| Compound | Space group | System | Method | Remark | Result |
|---|---|---|---|---|---|
| AlIr | Pm-3m | Ir-site Ta | optB86b-vdW on r2SCAN geometries | not checked against measurements | Ta impurity formation energy, referenced to bulk Ta and bulk Ir 2.63 eV |
| NbN (niobium nitride) | P-6m2 | Pt diffusion by exchange with a vacancy, Nb sublattice, paired with V_Nb, rich limits at the elemental references or the onset of spontaneous vacancy formation, other compounds not considered | PBEsol on r2SCAN geometries | the same calculation in r2SCAN missed its lab check; diffusion in real samples may be far faster | diffusion activation energy at the equilibrium vacancy concentration under Nb-rich conditions 5.96 eV; diffusion activation energy at the equilibrium vacancy concentration under N-rich conditions 3.30 eV |
| gas-phase dissociation Ni(OH)(iPr-amd)⁺ → Ni(OH) + iPr-amd⁺ (rearranged) | - | iPr-amd: N,N'-diisopropylacetamidinato | ωB97M-V//ωB97X-D3(BJ) | not checked against measurements; a ground state's spin is unsure | dissociation energy at 0 K 1.94 eV |
| Mo(NH3)P bound to the (001) face of β-Mo2N terminated by both molybdenum and nitrogen | - | - | rev-vdW-DF2 | - | shortest adsorbate-to-substrate Mo–N bond distance 2.00 Å; shortest bond between an Mo atom of the adsorbate and an Mo atom of the surface 2.30 Å; shortest adsorbate-to-substrate P–Mo bond distance 2.54 Å; length of the Mo–N bond in the adsorbed state 2.27 Å; d_max(N-H) within the adsorbate 1.03 Å; length of the Mo–P bond in the adsorbed state 2.42 Å |
| Ta2C (tantalum hemicarbide) | P-3m1 | Ta-site Fe, element-rich limits at μ_i = μ_i(pure element) or where a vacancy formation energy reaches zero, other compounds neglected | PBEsol on r2SCAN geometries | not checked against measurements | dissolution energy of Fe from bulk Fe (Ta-rich) 2.25 eV; dissolution energy of Fe from bulk Fe (C-rich) 1.25 eV |
| CF2 on clean amorphous Al2O3 | - | molecular adsorbate, areal density 0.90 nm⁻² | r2SCAN+rVV10 | not checked against measurements; one small patch, and a learned potential made the glass; at best metastable, as a reacted form is lower in r2SCAN+rVV10 | electronic adsorption energy ΔE_ads, exothermic negative -1.70 eV |
| Ga-Zn-O in the amorphous phase (Ga:Zn at. ratio 5:1) | - | O atom (neighbours Ga at 1.79 Å (which has 3 O), Ga at 1.92 Å (5 O), Ga at 2.02 Å (5 O); 3.16 Å from the defect) at an O vacancy with one H 2.2 Å away (charge 0; as H on metal; the missing O was bonded to 2 Ga and 1 Zn; the metals nearest to the vacant site are Ga at 1.8 Å, Ga at 2.0 Å, Zn at 2.4 Å, Ga at 3.1 Å and Ga at 3.1 Å) | LAK on r2SCAN geometries | a learned potential made the glass; this form is never the stable one in HSE06 | local s spin magnetization inside the PAW sphere 0.005 electrons; p-projected spin density integrated over the atomic PAW sphere 0.082 electrons |
| bare W(110) surface | - | ordered monolayer of the thiol C8H18S (R-SH → RS* + ½ H2, R = octyl) | rev-vdW-DF2 | not checked against measurements; a small difference, which magnifies errors | grafting energy per additional molecule between grafting densities of 3.54 and 4.04 nm⁻² (negative = favourable) -2.3 eV |
| O atom in an interstitial position near the boundary between orthorhombic HfO2(100) and amorphous SiO2 | - | 0.1 Å into the orthorhombic HfO2 from interface 1, bonded to 1 Hf + 1 O at charge +1, bonded to 1 Hf + 1 Si at charge -2 | hybrid DFT (HSE06) | one site in one model; a metastable level; this method missed its lab check; includes rebonding | optical charge transition level from -1 to -2 with respect to the VBM of orthorhombic-phase HfO2, positive upward 3.93 eV; structural relaxation energy after vertical charging, q = -1 to q = -2 2.40 eV; ΔQ (-1/-2) 6.1 amu^½ Å |
| gaseous IrO2I2 | - | name: diiododioxoiridium | G0W0@ωB97X-D3(BJ)//ωB97X-D3(BJ) | not checked against measurements | ionization energy of occupied level 19, counted from the highest, degenerate levels grouped 16.1 eV; ionization energy of occupied level 20, counted from the highest, degenerate levels grouped 21.7 eV; ionization energy of occupied level 21, counted from the highest, degenerate levels grouped 22.2 eV; ionization energy of occupied level 22, counted from the highest, degenerate levels grouped 28.8 eV; ionization energy of occupied level 23, counted from the highest, degenerate levels grouped 29.5 eV; ionization energy of occupied level 24, counted from the highest, degenerate levels grouped 30.3 eV |
| Cr3Si (trichromium silicide) | Pm-3n | random vacancies on the Cr sublattice, 8% Cr-site defects, equivalent to 6.2 in every 100 lattice sites, spins initialized ferromagnetically | LDA on PBEsol geometries | from only one cell | average local moment magnitude 0.00 Bohr magnetons; maximum magnitude of the on-site magnetic moment 0.03 Bohr magnetons |
| 2D α-In2Se3-like GaInS2Se with the bottom-to-top atomic sequence S-Ga-Se-In-S | - | reference: polar form with bottom tetrahedral metal, AbCaB configuration with both cations octahedral and the middle anion centred, at the polar form's lattice constant | DFT (r2SCAN) | not checked against measurements | total-energy difference E − E(polar) 429.88 meV per 5-atom cell |
| an extra Mo atom in hydrogenated amorphous silicon carbonitride (SiCN:H) with 21% H | - | mean over cells' lowest sites | PBEsol on r2SCAN geometries | not checked against measurements; the glass is a bond-switching model; the guest binds to a flaw of the glass in some cells; this method may prefer other sites; inside a band | (3+/1+) CTL above the VBM -0.11 eV |
| Cl substituting for Al at the coincidence interface of Al-terminated θ-CuAl2(001) with N-terminated WC-type TaN(0001) | - | one solute atom per 1.08 nm², matched at 3:15 surface cells, rotated by 15°, TaN strained by 0.1% and -3.7% | DFT (PBEsol) | the same calculation in r2SCAN missed its lab check; an idealized interface, with no sites tried inside the TaN; may depend strongly on the coverage; a lower, rearranged form isn't counted; the conductor would break within itself first; the fracture surfaces are metastable | Rice-Wang change in work of separation per solute atom, solute on the CuAl2 fracture surface (negative if embrittling) -1.92 eV |
| bare anatase TiO2(101) | - | reaction N2H4 → NHNH2* + H* (dissociative adsorption), 1.16 nm² cell | RPBE//r2SCAN+rVV10 | not checked against measurements | pre-reaction adsorption energy (negative = energetically favorable) -0.64 eV; reaction energy ΔE (separated reactants → product) 0.32 eV; ΔE_r (separated reactants → product) at the best site found 0.18 eV |
| BiSbTe3 | P2/m | Te-site Sn, ordered-alloy host, defect on the 2n Wyckoff position with 1 Sb and 2 Bi neighbours (mean distance 3.04 Å) | hybrid DFT (HSE06) | a charge may not be stable; a further charge may be stable; this method missed its lab check | highest stable defect charge state 2 e |